Computed values

Se on Si's site at the stacking fault on (001) in TiSi2 (Fddd) (with a shift of 1/4[110], axes b < a < c) was studied in r²SCAN, where its Bader charge of Se at the site nearest the fault plane equals -1.00 e, its distance between selenium and its closest atom, for Se on the site nearest the fault plane equals 2.545 angstrom, its QTAIM charge of Se at a site remote from the fault equals -1.00 e, its nearest-neighbor distance of Se far from the fault equals 2.53 angstrom and its relaxation volume at a bulk-like site far from the fault plane equals 3.0 Å3.

the vapor-phase ligand metathesis of Rh(CH₂CHCH₂)₃ with AlI₃ giving Rh(CH₂CHCH₂)₂I and Al(CH₂CHCH₂)I₂ was studied in ωB97X-D3(BJ), where its entropy change at 298 K and 1 bar from the separated reactants to the singlet activated complex of step 1 of 2 equals -201.0 J/(mol K) and its zero-point energy contribution to the transition-state enthalpy relative to the separated reactants (singlet pathway, step 1 of 2) equals 5.0 kJ mol⁻¹.

Within optB88-vdW//r2SCAN+rVV10, the reaction O-[C5H13O2Si]* + MoO2Cl2 → O-MoO2Cl* + [C5H13O2Si]Cl* at a full inhibitor layer of trimethoxy(propyl)silane (bound by Si(nPr)(OMe)3 + H* → SiC5H13O2* + CH4O; 2.5 per nm²), less one molecule per cell, on OH-terminated amorphous HfO₂ (6.7 OH nm⁻²) (1.19 nm² cell) (remark: not checked against measurements; one patch of a glass that a learned potential made) is found to have a saddle-point energy relative to the isolated reactants of -0.01 eV, an activation energy from the adsorbed state of 1.55 eV and a reaction energy to the adsorbed products, relative to the separated reactants of -0.86 eV.

tetragonal tungsten disilicide (WSi₂) (I4/mmm) (C11b structure, in uniaxial strain normal to (110), lateral lattice held) was studied in r²SCAN (remark: past the first instability in r2SCAN), where its lowest normal-mode frequency of a small supercell at tensile strain ε = 12% (centre-of-mass translations omitted, negative for an unstable mode) equals -1.69 THz and its lowest normal-mode frequency of a small supercell at tensile strain ε = 18% (centre-of-mass translations omitted, negative for an unstable mode) equals -4.93 THz.

Ag at the Ti position in rutile titanium dioxide (P4₂/mnm) (net spin 0 μB at charge +1 and 1 μB at charge 0) was studied in r²SCAN (remark: the same atoms are lower as another defect; depends on the cell's size; the host also self-traps holes; such energies were too low in their lab check), where its vertical photoionization energy for hole emission from charge state +1 equals 0.97 eV.

Within HSE06 on r2SCAN geometries, an In atom (bonded to 5 O at 2.12 to 2.17 Å) in amorphous InGaZnO4 (cooled at 270 K/ps) (defect-free, quenched sample 2) (remark: such values missed their lab check, which had only other elements; a learned potential made the glass) is found to have an indium-115 quadrupolar coupling C_Q of 232 MHz.

the gas-phase ion-pair formation e⁻ + BCl(NH2) → BCl⁺ + NH2⁻ + e⁻ was studied in PBE0-D3(BJ)//ωB97X-D3(BJ) (remark: not checked against measurements), where its thermochemical onset at 0 K equals 13.48 eV.

a free pair of neutral cobalt and hafnium atoms (lowest electronic state found, head-on collision, by centre-of-mass energy) was studied in scalar-relativistic PBE0 (remark: not checked against measurements), where its r_min(E = 300 eV) equals 0.838 angstrom, its r_min(E = 1000 eV) equals 0.636 angstrom and its r_min(E = 3000 eV) equals 0.4626 angstrom.